{"compound": "Li2MnBr4", "space_group": "Cmmm, no. 65", "method": "r2SCAN+U", "number of electrons in occupied 3d states per Mn atom": 5.2, "manganese 3d band centre (filled states only, valence band top at zero) [eV]": -3.18, "number of electrons in occupied 4p states per Br atom": 5.7, "bromine 4p band centre (filled states only, valence band top at zero) [eV]": -2.06}
{"compound": "Cs3Cu2I5", "space_group": "Pnma, no. 62", "method": "r2SCAN+rVV10", "number of electrons in occupied 5p states per Cs atom": 6.0, "cesium 5p band centre (filled states only, valence band top at zero) [eV]": -8.32, "number of electrons in occupied 3d states per Cu atom": 9.9, "copper 3d band centre (filled states only, valence band top at zero) [eV]": -1.19, "number of electrons in occupied 5p states per I atom": 5.6, "iodine 5p band centre (filled states only, valence band top at zero) [eV]": -2.30}
{"compound": "SrPtZn2Ga", "space_group": "Imm2, no. 44", "method": "DFT (r2SCAN)", "number of electrons in occupied 4p states per Ga atom": 3.0, "centre of gravity of the occupied Ga 4p states with respect to the Fermi energy [eV]": -2.67}
{"compound": "Ta4VSi3", "space_group": "I4/mcm, no. 140", "method": "DFT (r2SCAN)", "number of electrons in occupied 5d states per Ta atom": 4.2, "centre of gravity of the occupied Ta 5d states with respect to the Fermi energy [eV]": -2.71, "number of electrons in occupied 3d states per V atom": 4.0, "centre of gravity of the occupied V 3d states with respect to the Fermi energy [eV]": -1.81, "number of electrons in occupied 3p states per Si atom": 2.9, "centre of gravity of the occupied Si 3p states with respect to the Fermi energy [eV]": -4.08}
{"compound": "wurtzite copper hydride", "method": "DFT (r2SCAN)", "number of electrons in occupied 3d states per Cu atom": 9.8, "copper 3d band centre (filled states only, valence band top at zero) [eV]": -3.25, "number of electrons in occupied 1s states per H atom": 1.4, "hydrogen 1s band centre (filled states only, valence band top at zero) [eV]": -7.03}
{"compound": "Sb4Te3Se3", "space_group": "Cm, no. 8", "method": "r2SCAN+rVV10", "number of electrons in occupied 5s states per Sb atom": 1.9, "antimony 5s band centre (filled states only, valence band top at zero) [eV]": -8.96, "number of electrons in occupied 5p states per Sb atom": 2.6, "number of electrons in occupied 5s states per Te atom": 1.9, "tellurium 5s band centre (filled states only, valence band top at zero) [eV]": -11.37, "number of electrons in occupied 5p states per Te atom": 4.2}
{"compound": "ZnFe2F6", "space_group": "P2_1/c, no. 14", "method": "r2SCAN+U", "number of electrons in occupied 3d states per Zn atom": 10, "zinc 3d band centre (filled states only, valence band top at zero) [eV]": -5.45, "number of electrons in occupied 3d states per Fe atom": 6.1, "iron 3d band centre (filled states only, valence band top at zero) [eV]": -3.27, "number of electrons in occupied 2p states per F atom": 5.8, "fluorine 2p band centre (filled states only, valence band top at zero) [eV]": -5.34}
{"compound": "AuAsTe", "space_group": "P-1", "method": "r2SCAN+rVV10", "number of electrons in occupied 5s states per Te atom": 1.9, "centre of gravity of the occupied Te 5s states with respect to the Fermi energy [eV]": -11.75, "number of electrons in occupied 5p states per Te atom": 4.2, "centre of gravity of the occupied Te 5p states with respect to the Fermi energy [eV]": -3.49}